Within LAK on r²SCAN geometries, a Ga atom (bonded to 4 O at 1.82 to 1.85 Å) in InGaZnO$_{4}$ in a low-density amorphous state at 5.24 g/cm³ (defect-free, quenched sample 2) (remark: such values missed their lab check; a learned potential made the glass) is found to have a quadrupole coupling C_Q of ⁷¹Ga of -6.2 MHz.